First-principles data

crystal, space group, theory, remark, B_0 [GPa]
tetragonal Cs₅ClBr₄, No. 87, PET-OMAD-S (machine-learned potential), -, 13
rhombohedral PbCdTe₂, No. 160, MACE-MPA-0+D3(BJ) (machine-learned potential), doubtful: it relaxed to a cell whose proportions differ from the given one's by over 8%, 23
rhombohedral ScInAl₂O₆, No. 146, SevenNet-l3i5 (machine-learned potential), -, 174
tetragonal TiNbO₄, No. 113, MACE-MPA-0 (machine-learned potential), -, 195
orthorhombic WFeCo₂P₂, No. 31, MACE-MPA-0 (machine-learned potential), -, 209
tetragonal CsTlClBr, No. 99, PET-OMAD-S (machine-learned potential), -, 12
rhombohedral Zn₂NCl, No. 160, PBE+D3(BJ), -, 49
tetragonal Ca₂SeS, No. 123, r2SCAN, -, 55
orthorhombic NbMo₂, No. 69, PET-OMAD-S (machine-learned potential), -, 222
monoclinic Y₂Sc₄InGaN₈, No. 6, PET-OMAD-S+D3(BJ) (machine-learned potential), -, 196
cubic Ba₂ZrTaO₆, No. 225, PBEsol, -, 177
trigonal Ti₃Mo₃Al₂C₄, No. 156, MACE-MPA-0 (machine-learned potential), -, 171